Calculated properties

## BaMgO2 in P4/nmm
PBEsol results
conduction-band effective mass: 0.51 m_e

## hexagonal zirconium diselenide in P63mc
r2SCAN+D3(BJ) results
conduction-band effective mass: 0.60 m_e

## orthorhombic PtNaCsAs2 in Cmcm
PBEsol results
remark: doubtful
conduction-band effective mass: 0.39 m_e

## tetragonal tungstic oxide in P4/nmm
PBEsol results
remark: doubtful
conduction-band effective mass: 0.24 m_e
experiment: WO3 (P21/c): electron mass = 0.9 m_e (298 K, approximate value)

## trigonal Lu4Ag3LiTe8 in P-3m1
SCAN+rVV10 results
conduction-band effective mass: 0.45 m_e

## Mg2AgGaSe4 in I-42m
optB88-vdW results
conduction-band effective mass: 0.14 m_e

## rhombohedral GaBiO3 in R-3
optPBE-vdW results
conduction-band effective mass: 0.95 m_e

## hexagonal Pb2KC2O6F in P63/mmc, ultrathin sheet, 1L nanosheet
r2SCAN+D3(BJ) results
conduction-band effective mass: 1.53 m_e